We ran ωB97M-V/SMD//B3LYP-D4 with no outer waters on the aqueous conversion of [WO3(C3H4O3)]²⁻ (distorted trigonal bipyramidal, singlet, ligand bound by 1 alcohol O and 1 carboxyl O) to [WO2(C3H4O3)(OH)2]²⁻ (octahedral, singlet, ligand bound by 1 alcohol O and 1 carboxyl O) (balanced by liquid water; ligand, in any protonation state: L-lactate) (remark: not checked against measurements) and found that its ΔG⦵ at 25 °C is 13.0 kJ mol⁻¹.
When the aqueous conversion of [La(C3H2O4)(OH)(H2O)6] (distorted dodecahedral, singlet, ligand bound by 1 carboxyl O) to [La(C3H2O4)(OH)(H2O)5] (dodecahedral, singlet, ligand bound by 2 carboxyl O) (balanced by liquid water; ligand, in any protonation state: malonate) is calculated with ωB97M-V/SMD//B3LYP-D4 with no outer waters (remark: not checked against measurements), the ΔG⦵ at 25 °C is -1.6 kJ mol⁻¹.
When the aqueous conversion of [Ce(HSO4)(H2O)8]³⁺ (tricapped trigonal prismatic, singlet, ligand bound by 1 sulfuryl O, protonated at sulfuryl O) to [Ce(HSO4)(H2O)7]³⁺ (square antiprismatic, singlet, ligand bound by 1 sulfuryl O, protonated at sulfuryl O) (balanced by liquid water; ligand, in any protonation state: sulfate) is calculated with r²SCAN-D4/SMD//B3LYP-D4 with no outer waters (remark: not checked against measurements), the ΔG⦵ at 25 °C is -7.9 kJ mol⁻¹.
When the aqueous conversion of [Ru(C2H6NO)(C2H7NO)(H2O)2]²⁺ (octahedral, doublet, ligand bound by 1 alcohol O, 1 alcohol OH and 2 amine N, protonated at coordinated alcohol O) to [Ru(C2H6NO)(C2H7NO)(H2O)3]²⁺ (octahedral, doublet, ligand bound by 1 alcohol O and 2 amine N, protonated at alcohol O) (balanced by liquid water; ligand, in any protonation state: ethanolamine) is calculated with PBE0-D3(BJ)/SMD//B3LYP-D4 with no outer waters (remark: not checked against measurements), the ΔG⦵ at 25 °C is 24.6 kJ mol⁻¹.
We ran r²SCAN-D4/SMD//B3LYP-D4 with no outer waters on the aqueous conversion of [Bi(C4H5O6)(H2O)7]²⁺ (square antiprismatic, singlet, ligand bound by 1 carboxyl O, protonated at alcohol O ×2 and carboxyl O) to [Bi(C4H5O6)(H2O)6]²⁺ (pentagonal bipyramidal, singlet, ligand bound by 1 carboxyl O, protonated at alcohol O ×2 and carboxyl O) (balanced by liquid water; ligand, in any protonation state: L-tartrate) (remark: not checked against measurements) and found that its ΔG⦵ at 25 °C is 23.0 kJ mol⁻¹.
When the aqueous conversion of [Ti(SO4)2(H2O)4] (pentagonal bipyramidal, singlet, ligand bound by 3 sulfuryl O) to [Ti(HSO4)(SO4)(OH)(H2O)3] (octahedral, singlet, ligand bound by 2 sulfuryl O, protonated at sulfuryl O) (balanced by liquid water; ligand, in any protonation state: sulfate) is calculated with ωB97M-V/SMD//B3LYP-D4 with 12 explicit outer waters and a learned potential's vibrations (remark: not checked against measurements; unsure by about 10 kJ/mol), the ΔG⦵ at 25 °C is 12.0 kJ mol⁻¹.
We ran r²SCAN-D4/SMD//B3LYP-D4 with no outer waters on the aqueous conversion of [Si(C3H2O4)2(OH)2]²⁻ (octahedral, singlet, ligand bound by 4 carboxyl O) to [Si(C3H2O4)(C3H3O4)(OH)3]²⁻ (trigonal bipyramidal, singlet, ligand bound by 2 carboxyl O, protonated at carboxyl O) (balanced by liquid water; ligand, in any protonation state: malonate) (remark: not checked against measurements) and found that its ΔG⦵ at 25 °C is 8.9 kJ mol⁻¹.
When the aqueous conversion of [VO(C2H5O7P2)(OH)(H2O)2]²⁻ (distorted octahedral, doublet, ligand bound by 2 phosphoryl O, protonated at alcohol O and phosphoryl O) to [VO(C2H4O7P2)(H2O)2]²⁻ (trigonal bipyramidal, doublet, ligand bound by 2 phosphoryl O, protonated at alcohol O) (balanced by liquid water; ligand, in any protonation state: 1-hydroxyethane-1,1-diphosphonate) is calculated with LC-ωPBE-D3(BJ)/SMD//B3LYP-D4 with no outer waters (remark: not checked against measurements), the ΔG⦵ at 25 °C is 9.4 kJ mol⁻¹.
When the aqueous conversion of [Te(HO2)(OH)3] (seesaw, singlet, ligand bound by 1 O, protonated at O) to [Te(HO2)(OH)3(H2O)] (square pyramidal, singlet, ligand bound by 1 O, protonated at O) (balanced by liquid water; ligand, in any protonation state: peroxide) is calculated with LC-ωPBE-D3(BJ)/SMD//B3LYP-D4 with no outer waters (remark: not checked against measurements), the ΔG⦵ at 25 °C is 13.0 kJ mol⁻¹.
We ran r²SCAN-D4/SMD//B3LYP-D4 with no outer waters on the aqueous conversion of [Ce(C6H8N3O2)(H2O)7]²⁺ (tricapped trigonal prismatic, doublet, ligand bound by 1 amine N and 1 carboxyl O, protonated at ring N) to [Ce(C6H8N3O2)(H2O)6]²⁺ (tricapped trigonal prismatic, doublet, ligand bound by 1 amine N, 1 carboxyl O and 1 ring N, protonated at ring N) (balanced by liquid water; ligand, in any protonation state: L-histidinate) (remark: not checked against measurements; Ce's f orbital was held fixed, which can move it by several kJ/mol) and found that its ΔG⦵ at 25 °C is -0.6 kJ mol⁻¹.
When the aqueous conversion of [Zn(C6H15NO3)(H2O)2]²⁺ (distorted octahedral, singlet, ligand bound by 3 alcohol OH and 1 amine N, protonated at coordinated alcohol O ×3) to [Zn(C6H15NO3)(H2O)3]²⁺ (octahedral, singlet, ligand bound by 2 alcohol OH and 1 amine N, protonated at alcohol O and coordinated alcohol O ×2) (balanced by liquid water; ligand, in any protonation state: triethanolamine) is calculated with LC-ωPBE-D3(BJ)/SMD//B3LYP-D4 with no outer waters (remark: not checked against measurements), the ΔG⦵ at 25 °C is 14.9 kJ mol⁻¹.
When the aqueous conversion of [Zn(C5H10NO2S)(H2O)3]⁺ (octahedral, singlet, ligand bound by 1 amine N, 1 carboxyl O and 1 thioether S) to [Zn(C5H10NO2S)(H2O)2]⁺ (square pyramidal, singlet, ligand bound by 1 amine N, 1 carboxyl O and 1 thioether S) (balanced by liquid water; ligand, in any protonation state: L-methioninate) is calculated with LC-ωPBE-D3(BJ)/SMD//B3LYP-D4 with no outer waters (remark: not checked against measurements), the ΔG⦵ at 25 °C is -1.7 kJ mol⁻¹.